At the PBEsol level, a Zn-on-Al substitution (next to 10 Al and 2 Nb) in NbAl$_5$ (space group C2/c, monoclinic) (site fraction 1/30) shows an energy of substitution of 0.5 eV.

According to PET-OMAD-S (machine-learned potential), MgAgLuB$_6$ (space group Amm2, orthorhombic) has a G$_{VRH}$ of 59.53 GPa, an E$_{VRH}$ of 158.7 GPa, a maximum phonon frequency at Γ (simulation cell) of 829.9 1/cm and an enthalpy of mixing ΔH$_{mix}$ from the Cmmm end members Mg$_2$LuB$_6$ and Ag$_2$LuB$_6$ of 3.144 meV/atom.

At the PBE level, Zn substituting for Al in ScAlAs2 (space group R-3m) (1 in 7) shows an a of 3.822 Å, a unit-cell edge length c of 18.74 Å, an average distance from the dopant site to its 6 nearest neighbors of 2.716 Å and a lattice volume change on a per-atom basis of 0.331 %.

According to revPBE, Se substituting for As in Nb2AsP (space group Imm2) (11.1% Se) has a N(E) within ~0.4 eV of E$_F$ of 0.269 states/eV per atom.

At the PBE level, Cd$_6$Zn$_4$S$_6$TeSe$_3$ (space group P1, triclinic) shows a conduction-band effective mass of 0.12 m0.

At the revPBE level, the (11-20) surface of Al2PAs (space group R3m) (13.8 Å film) shows an ionization potential of 5.4 eV.

At the HSE03 level, a B-on-Ge substitution (site 2 of 2) in SnGe$_2$SiO$_8$ (space group Imm2, orthorhombic) (25% B-doped) (remark: doubtful) shows a total magnetization of the cell of 0.999 Bohr magnetons.

At the PBEsol level, a (010)-oriented HfTiO$_4$ surface (space group Pc, monoclinic) (10.5 Å thick film) shows a surface energy of 0.8 J/m2.

According to HSE06@PBE, Sn2GeSeTe2 (space group P21/m) (remark: doubtful: the step to a band edge, which was taken from another method's bands, may not hold here) has a calculated bandgap energy of 0.4 eV.

According to PBEsol, a (110)-oriented Cs$_2$PdPt$_2$Se$_4$ surface (space group Fmmm, orthorhombic) (11.4 Å thick film) has a surface energy of 0.8 J/m2.

According to PBE, Hf$_2$ZrSnO$_8$ (space group Cm, monoclinic) has an avg. distance from Zr to its 6 NNs of 2.108 Å and an avg. distance from Sn to its 6 NNs of 2.094 Å.

At the PBE level, a neutral missing H atom (next to 1 Ca, 1 H and 2 Mg) in CaMg$_3$H$_8$ (space group Immm, orthorhombic) (24-atom supercell, referenced to the pure elements) (remark: doubtful: it includes the strain energy of another functional's geometry) shows a defect formation energy of 1.3 eV.